| compound | case | functional | remark | result |
|---|---|---|---|---|
| pristine Ru(0001) | dichlorobis(cyclopentadienyl)hafnium adsorbed on a full inhibitor layer of bis(dimethylamino)dimethylsilane (bound by SiMe2(NMe2)2 → SiC6H17N2* + ½ H2; 1.9 per nm²), less one molecule per cell,, cell footprint 1.57 nm² | r2SCAN+rVV10 | - | shortest distance from the molecule's Cl to the surface's Ru 2.53 Å; height of the precursor's Hf above the undisturbed layer's top heavy atom -0.1 Å; net Bader charge of the adsorbed molecule -0.11 e |
| non-crystalline RuO2 skin on Ru(0001) carrying 3.8 OH groups per nm² (native oxide of ruthenium, modelled) | HfCl4 adsorbed on a full inhibitor layer of acetic acid (bound by AcOH + OH* → C2H3O2* + H2O; 3.8 per nm²), cell footprint 1.57 nm² | r2SCAN+rVV10 | one patch of a glass that a learned potential made | shortest distance from the molecule's Cl to the surface's Ru 2.48 Å; shortest distance from the molecule's Hf to the surface's O 2.19 Å; shortest distance from the molecule's Hf to an inhibitor's O 2.17 Å; height of the precursor's Hf above the undisturbed layer's top heavy atom -1.8 Å; net Bader charge of the adsorbed molecule 0.11 e |